First-principles data

P-4m2 InGaP2(100) [zincblende (110)] on P-4m2 AlInP2(112) [zincblende (110)], fit 4
functional: r2SCAN+rVV10 with HSE06 band edges
remark: not checked against measurements
valence-band offset (InGaP2 minus AlInP2): 0.30 eV
conduction-band offset (InGaP2 minus AlInP2): -0.10 eV

a-SiO2/mostly crystalline HfO2 interface with a 75/25 Sr/Mg mixed-oxide layer
functional: r2SCAN with HSE06's opening
remark: a learned potential made the glass
theoretical Eg(slab): 4.797 eV

monolayer ZrSe2/Td-WTe2 interface
functional: r2SCAN+rVV10 with HSE06 band edges
remark: this method failed a lab check: a barrier's change between two contacts, against spectra
electron barrier height: 0.223 eV
hole barrier height: 0.819 eV

AuGa in contact with GaN(10-10)
functional: r2SCAN
interfacial energy per unit area (γ_int): 1.14 J m-2